Simulation summary

DD-r2SCANH gives As2BaO8Zr in C2/m, No. 12 a theoretical minimum direct energy gap of 7.452 eV.
DFT (LDA) predicts that Sr2TeH2 in I4/mmm has a theoretical energy gap of 1.47 eV.